Task: estimate the PBEsol result for an Al3CuPt(11-20) slab (P3m1) (film thickness 6.3 Å).
Answer: density of states within about 0.2 eV of the Fermi level 0.335 states/eV per atom

Task: estimate the r2SCAN result for an Au6Pd3Mn2(100) slab (C2/m) (film thickness 8.6 Å).
Answer: density of states within about 0.2 eV of the Fermi level 0.354 states/eV per atom, spin polarisation near the Fermi level -3.90 % and largest spin moment on one atom 4.362 μB